Computed values

Q: What does r2SCAN+rVV10 on rescaled r2SCAN geometries give for the bound S–vacancy pair, with the vacancy on the Co site, in cobalt aluminide in #221 (remark: not checked against measurements; run without spin, though r2SCAN would give the crystal moments; the small cell strains the interstitial, raising its energy)?
A: The common logarithm of the vacancy content per matrix atom that puts half of the S in S–vacancy complexes at 100 °C is -51.2, the common logarithm of the vacancy content per matrix atom that puts half of the S in S–vacancy complexes at 400 °C is -28.5 and the common logarithm of the vacancy content per matrix atom that puts half of the S in S–vacancy complexes at 800 °C is -18.0.

Task: estimate the r2SCAN+rVV10 on rescaled r2SCAN geometries result for the bound S–vacancy pair, with the vacancy on the Ti site, in titanium disilicide in #70 (remark: not checked against measurements).
Answer: common logarithm of the vacancy content per matrix atom that puts half of the S in S–vacancy complexes at 100 °C -31.9, common logarithm of the vacancy content per matrix atom that puts half of the S in S–vacancy complexes at 400 °C -18.1 and common logarithm of the vacancy content per matrix atom that puts half of the S in S–vacancy complexes at 800 °C -11.6

Q: What does RPBE on rescaled r2SCAN geometries give for S trapped at a vacancy of N in TiN in Fm-3m (remark: not checked against measurements; the small cell strains the interstitial, raising its energy)?
A: The common logarithm of the vacancy content per matrix atom that puts half of the S in S–vacancy complexes at 100 °C is -84.3, the common logarithm of the vacancy content per matrix atom that puts half of the S in S–vacancy complexes at 400 °C is -46.4 and the common logarithm of the vacancy content per matrix atom that puts half of the S in S–vacancy complexes at 800 °C is -28.8.

Task: estimate the r2SCAN+rVV10 on rescaled r2SCAN geometries result for the bound S–vacancy pair, with the vacancy on the Si site, in nickel monosilicide in #62 (remark: not checked against measurements).
Answer: common logarithm of the vacancy content per matrix atom that puts half of the S in S–vacancy complexes at 100 °C -58.5, common logarithm of the vacancy content per matrix atom that puts half of the S in S–vacancy complexes at 400 °C -32.6 and common logarithm of the vacancy content per matrix atom that puts half of the S in S–vacancy complexes at 800 °C -20.6